Calculated properties

dissociative electron attachment to gas-phase HfCl₃(OCH₂CF₃) yielding Cl⁻ and HfCl₂(OCH₂CF₃) by r2SCAN-D4//ωB97X-D3(BJ) (remark: not checked against measurements) -> thermochemical threshold energy at 0 K 1.70 eV
gaseous Ti(C5Me5)(OMe)2⁻, singlet, anion of: dimethoxo(pentamethylcyclopentadienyl)titanium by ωB97X-D3(BJ) (remark: a ground state's spin is unsure; more diffuse functions might bind the anion more; the ion is at best metastable) -> zero-point energy 8.265 eV
Ge-alloyed polar Pca2₁ Hf₀.₅Zr₀.₅O₂ with Ge on 6.25% of cation sites, (111) layer under equibiaxial strain of -2%, one Hf₁₅Zr₁₅Ge₂O₆₄ special quasi-random cell, domain-wall-free switching through Pbcm with oxygen displaced across the cation layers by r²SCAN (remark: the same calculation in r2SCAN+rVV10 missed its lab check; real films switch at far lower fields) -> intrinsic coercive field from the path's steepest slope (forward) 18.1 MV/cm, intrinsic coercive field from the path's steepest slope (backward) 17.6 MV/cm
gas-phase dissociative electron attachment e⁻ + SiCl3(dmp) → SiCl2(dmp) + Cl⁻, dmp: 3-dimethylaminopropyl by r2SCAN-D4//ωB97X-D3(BJ) (remark: not checked against measurements) -> thermochemical threshold energy at 0 K 0.78 eV
polar o-phase (Pca21) ZrO₂ containing uncompensated O vacancies at a site concentration of 1.56%, -2% biaxially strained (001) film, modeled with a cell of Zr₃₂O₆₃ by DFT-LDA (remark: not checked against measurements) -> mean static permittivity (at fixed strain) 23.3, static permittivity normal to the film (at fixed strain) 25.1, mean optical permittivity 5.77, static permittivity along the long axis a (at fixed strain) 20.2, static permittivity along b (at fixed strain) 24.6, static permittivity along the polar axis c (at fixed strain) 25.1
dissociative electron attachment to gas-phase AlBrI yielding I⁻ and AlBr by PBE0-D3(BJ)//ωB97X-D3(BJ) (remark: not checked against measurements) -> thermochemical threshold energy at 0 K -1.19 eV
the reaction N2H4* → NH2NH* + H* on Mo(110) precovered with 2.3 (Cp) per nm², 1.75 nm² cell by optB88-vdW//rev-vdW-DF2 (remark: the same calculation in rev-vdW-DF2 missed its lab check on clean surfaces' barriers; the barrier may be too high, as the path starts above the reactants' lowest state) -> activation barrier from the adsorbed reactant 0.62 eV, reverse activation barrier from the separately adsorbed products 2.05 eV
the Σ7 (111) twist grain boundary in fcc Cu by r²SCAN -> radius of the largest interstitial hole, to the nearest nucleus 1.83 Å
O-deficient, Mg-doped monoclinic HfO₂ (P21/c), 9.38% of cation sites holding Mg and 4.69% of O sites empty for charge neutrality, fully relaxed Hf₂₉Mg₃O₆₁ supercell, one special quasi-random structure by DFT-LDA (remark: not checked against measurements) -> energy relative to the polar Pca21 phase -39.8 meV per formula unit
bond-breaking step N₂H₄* → NH₂NH* + hydrogen adatom on iridium (111) with a preadsorbed NH density of 3.9 nm⁻², lateral cell area: 1.03 nm² by harmonic transition-state theory on RPBE//rev-vdW-DF2 (remark: the layer has a lower arrangement that the search missed; the search may have missed a lower arrangement of the layer; any barrier to entering the layer is left out) -> log10 of the reaction probability per collision from the gas (300 °C, if the layer doesn't block it) -8.2
amorphous In-Zn oxide (In:Zn = 1:2), Zn atom (bonded to 4 O; 3.30 Å from the defect) at an O vacancy (charge 0; the missing O was bonded to 2 In and 3 Zn; nearest metals Zn at 2.0 Å, In at 2.0 Å, Zn at 2.1 Å, In at 2.2 Å and Zn at 2.5 Å) by r²SCAN (remark: such values missed their lab check; a learned potential made the glass; it may ionize in a larger cell) -> quadrupole coupling C_Q of ⁶⁷Zn -21.7 MHz, field-gradient asymmetry η 0.56
gas-phase reaction Sn(dmap)2 + H2O → Sn(OH)(dmap) + Hdmap, dmap: 1-dimethylamino-2-propoxo by transition-state theory on r2SCAN-D4//PBE0-D3(BJ) (remark: not checked against measurements; the saddle lies below the separated products; the barrier from the reactants' complex may be much higher) -> log10 of the rate per molecule in s⁻¹ under 100 Pa of the co-reactant (200 °C) -0.8, log10 of the rate per molecule in s⁻¹ under 100 Pa of the co-reactant (300 °C) -0.2, log10 of the rate per molecule in s⁻¹ under 100 Pa of the co-reactant (400 °C) 0.1